DFT results

## CuReO4 (I41cd)
HSE06 hybrid DFT results
enthalpy of formation: -1.30 eV/atom

## Pd5Cu3 (P4/mmm), +0.75% shear strain between [100] and [001]
BLYP results
electronic density of states near the Fermi level (within about 0.2 eV): 0.975 states/eV per atom